DFT results

crystal; space group; case; method; remark; work function [eV]; experiment
rutile VO2(100) surface; -; d_slab = 9.1 Å; LDA; -; 5.89; VO2 (P21/c): work function 4.81 eV
W3GeSi5(010) surface; Fmm2; d_slab = 6.9 Å; PBE; -; 4.35; -
LiPd; P-6m2; (11-20) surface, 5.5 Å film; PBE; -; 3.64; -
MoGe2; Pnma; (001) surface, 4.3 Å film; rev-vdW-DF2; -; 4.23; -
GeIn2Te4; -; Cl on the Te site (6-fold site) in a sheet, x_Cl = 25%; MS2; doubtful; 4.37; -
TiMoSi2; -; (100) film, about 8 Å thick (on the ordered crystal's own axes); PBE+rVV10L; -; 4.38; -
CoCuGeSi(010) surface; Pmn2_1; d_slab = 11.3 Å; WC; -; 4.76; -
NiCu3(110) surface; Pmmm; d_slab = 4.2 Å; r2SCAN; -; 4.94; -
Y2Al3As2; C2/m; (001) surface, 7.0 Å film; LDA; -; 3.75; -
YAgSi(10-10) surface; P-62m; d_slab = 6.0 Å; PBEsol; -; 3.13; -
CoAl2(11-20) surface; P-3m1; d_slab = 5.5 Å; PBEsol; -; 4.28; -
TiTaC; -; (11-20) film, about 9 Å thick, with Nb for the outermost Ta; r2SCAN; -; 3.21; -
Fe2Ni; -; (10-10) surface slab, approximately 10 Å thick, {211} in cubic notation; AM05; -; 3.93; -
Hf2VRh(110) surface; P4/mmm; d_slab = 4.5 Å; PBEsol; -; 3.90; -
WMoN2; Imm2; (100) surface, 8.5 Å film; PBE; -; 4.49; -
TaWSe4; C2/m; sheet, 1 layer; optB88-vdW; -; 5.47; -
TaWGe2Si2; -; (100) film, about 8 Å thick (on the ordered crystal's own axes), with Zr for the outermost Ge; rev-vdW-DF2; -; 3.33; -
Ti4CN; I-4m2; (100) surface, 6.2 Å film; PBEsol; -; 3.55; -
HfTaC2(11-20) surface; R-3m; d_slab = 8.0 Å; r2SCAN; -; 3.62; -
VCl3; R-3; nanosheet, 1-layer slab; LDA; -; 5.90; -
α′-Ag3In; Pm-3m; (111) surface, 7.3 Å film; r²SCAN+SOC; -; 4.42; -
BVCGe; R3m; nanosheet, 4 ML; PBE+D3(BJ); doubtful; 6.16; -
AgPdAl2(110) surface; Fm-3m; d_slab = 4.4 Å; r2SCAN; -; 4.63; -
ReSTe; R3m; nanosheet, 2 ML; PBEsol; doubtful; 4.64; -